DFT results

We ran r2SCAN on Ni3O4 (Fd-3m) and found that its net magnetic moment is 0.00 μB per atom. When monoclinic ZnTi2MoO8 (zinc titanium molybdenum oxide) (P2/c, no. 13) is calculated with r²SCANh, the volume is 10.5 Å³ per atom. When the (110) surface of ZnBe3Se4 (P-43m) is calculated with r²SCAN+rVV10, the surface energy is 0.64 J/m². When the (010) surface of Be2Si5N8 (Pmn21) is calculated with r2SCAN, the ionization potential is 5.96 eV.